Calculated properties

At the r2SCAN meta-GGA level, Ru-99 Mossbauer data on tetragonal SrNiRuB2 [I-4m2] shows a Ru isomer shift δ (vs. Ru metal) of 0.00 mm/s, an e²qQ for Ru of 0.73 mm/s, a V_zz(Ru) of 9.47 ×10²¹ V/m² and a quadrupole asymmetry parameter for ruthenium of 0.00.

According to r2SCAN meta-GGA, Ru-99 Mossbauer data on tetragonal MgRuGe [I4mm] has a Ru isomer shift δ (vs. Ru metal) of -0.53 mm/s, an e²qQ for Ru of -0.31 mm/s, a V_zz(Ru) of -4.01 ×10²¹ V/m² and a quadrupole asymmetry parameter for ruthenium of 0.00.

According to r2SCAN meta-GGA, Ru-99 Mossbauer data on tetragonal CaMnRuAs2 [I-4m2] has a Ru isomer shift δ (vs. Ru metal) of -0.51 mm/s, an e²qQ for Ru of 0.29 mm/s, a V_zz(Ru) of 3.72 ×10²¹ V/m² and a quadrupole asymmetry parameter for ruthenium of 0.01.

According to r2SCAN meta-GGA, Ru-99 Mossbauer data on monoclinic La4RuGe [C2/c] has a Ru isomer shift δ (vs. Ru metal) of 0.13 mm/s, an e²qQ for Ru of 1.16 mm/s, a V_zz(Ru) of 15.0 ×10²¹ V/m² and a quadrupole asymmetry parameter for ruthenium of 0.06.

At the r2SCAN meta-GGA level, Ru-99 Mossbauer data on monoclinic Na3Cd2RuO6 [C2/m] shows a Ru isomer shift δ (vs. Ru metal) of 0.04 mm/s, an e²qQ for Ru of -0.18 mm/s, a V_zz(Ru) of -2.28 ×10²¹ V/m² and a quadrupole asymmetry parameter for ruthenium of 0.30.

According to r2SCAN meta-GGA, Ru-99 Mossbauer data on rhombohedral CaRu(BO3)2 [R-3] has a Ru isomer shift δ (vs. Ru metal) of -0.30 mm/s, an e²qQ for Ru of 1.71 mm/s, a V_zz(Ru) of 22.1 ×10²¹ V/m² and a quadrupole asymmetry parameter for ruthenium of 0.16.

According to r2SCAN meta-GGA, Ru-99 Mossbauer data on cubic V2RuGa [F-43m] has a Ru isomer shift δ (vs. Ru metal) of -0.20 mm/s and an e²qQ for Ru of 0.00 mm/s.

At the r2SCAN meta-GGA level, the 99Ru Mössbauer spectrum of HfFeRuSi [F-43m] shows a Ru isomer shift δ (vs. Ru metal) of -0.32 mm/s and an e²qQ for Ru of 0.00 mm/s.

At the r2SCAN meta-GGA level, Ru-99 Mossbauer data on monoclinic Y2RuGe2 [C2/m] shows a Ru isomer shift δ (vs. Ru metal) of -0.41 mm/s, an e²qQ for Ru of 0.41 mm/s, a V_zz(Ru) of 5.27 ×10²¹ V/m² and a quadrupole asymmetry parameter for ruthenium of 0.82.

According to r2SCAN meta-GGA, Ru-99 Mossbauer data on rhombohedral Sc4NiRu2Sn [R-3m] has a Ru isomer shift δ (vs. Ru metal) of -0.03 mm/s, an e²qQ for Ru of -0.05 mm/s, a V_zz(Ru) of -0.65 ×10²¹ V/m² and a quadrupole asymmetry parameter for ruthenium of 0.00.

According to r2SCAN meta-GGA, Ru-99 Mossbauer data on tetragonal NbV2Ru [P4/mmm] has a Ru isomer shift δ (vs. Ru metal) of 0.12 mm/s, an e²qQ for Ru of 0.56 mm/s, a V_zz(Ru) of 7.27 ×10²¹ V/m² and a quadrupole asymmetry parameter for ruthenium of 0.00.

At the r2SCAN meta-GGA level, Ru-99 Mossbauer data on tetragonal MgFe2RuC [P4/mmm] shows a Ru isomer shift δ (vs. Ru metal) of -0.32 mm/s, an e²qQ for Ru of -0.77 mm/s, a V_zz(Ru) of -9.98 ×10²¹ V/m² and a quadrupole asymmetry parameter for ruthenium of 0.29.

At the r2SCAN meta-GGA level, Ru-99 Mossbauer data on tetragonal CrRuGa [I4mm] shows a Ru isomer shift δ (vs. Ru metal) of -0.33 mm/s, an e²qQ for Ru of 0.11 mm/s, a V_zz(Ru) of 1.41 ×10²¹ V/m² and a quadrupole asymmetry parameter for ruthenium of 0.46.

At the r2SCAN meta-GGA level, the 99Ru Mössbauer spectrum of V7Ru [Im-3m] shows a Ru isomer shift δ (vs. Ru metal) of 0.31 mm/s and an e²qQ for Ru of 0.00 mm/s.

At the r²SCAN+rVV10 level, Ru-99 Mossbauer data on trigonal TlPbRuCl6 [P-31c] shows a Ru isomer shift δ (vs. Ru metal) of -0.66 mm/s, an e²qQ for Ru of 1.36 mm/s, a V_zz(Ru) of 17.5 ×10²¹ V/m² and a quadrupole asymmetry parameter for ruthenium of 0.00.

At the r2SCAN meta-GGA level, Ru-99 Mossbauer data on triclinic Ru2Sn13 [P-1] shows a Ru isomer shift δ (vs. Ru metal) of -0.61 mm/s, an e²qQ for Ru of 0.19 mm/s, a V_zz(Ru) of 2.43 ×10²¹ V/m² and a quadrupole asymmetry parameter for ruthenium of 0.48.